[MACE-MPA-0 (machine-learned potential)] Cu2CdGeSe3Te in Cm, uniaxial strain ε = -1% along [010]: lowest optical phonon at the zone centre (negative if imaginary) = 46.15 cm⁻¹
[DFT (LDA)] TaS2 in R-3m, -1.6% biaxial strain in the (0001) plane: density of states within about 0.2 eV of the Fermi level = 0.438 states/eV per atom, mean Fermi velocity = 5.810 10⁵ m/s, energy relative to the unstrained cell = 6.672 meV/atom, mean in-plane stress, positive in tension = -3.579 GPa
[DFT-r2SCAN] NbCoGa2 in P4/mmm, uniaxial strain ε = -1% along [100]: lattice constant c = 6.699 Å, density = 8.693 g/cm³, mean distance to the nearest neighbour = 2.556 Å, shortest distance from Nb to its first shell of neighbours = 2.829 Å, longest distance from Nb to its first shell of neighbours = 2.900 Å, mean transverse strain = 0.324 %
[DFT-HSE06] PdZn in C2/m: density of states within about 0.2 eV of the Fermi level = 0.225 states/eV per atom, mean Fermi velocity = 10.74 10⁵ m/s